[HSE06 on r2SCAN geometries] a-InGaZnO4 (cooling rate 3 K/ps), H atom (neighbours Zn at 1.81 Å (which has 4 O), Zn at 1.97 Å (4 O), Ga at 2.03 Å (5 O); nearest O at 2.54 and 2.55 Å) at interstitial H (charge -1; as H on metal; nearest metals Zn at 1.8 Å, Zn at 2.0 Å, Ga at 2.0 Å, Ga at 2.8 Å and Zn at 3.1 Å) (remark: such values missed their lab check, which had only other elements; a learned potential made the glass; usually not the lowest form at this charge): ²H quadrupole coupling constant C_Q = 0.032 MHz, electric field gradient asymmetry parameter = 0.58